Computed values

monoclinic Sc₂In₂AlGa₂N₇ (space group Cm)
functional: hybrid DFT (HSE06)
mean Ga–neighbor distance (6 nearest neighbors): 2.192 angstrom
mean Al–neighbor distance (6 nearest neighbors): 2.130 angstrom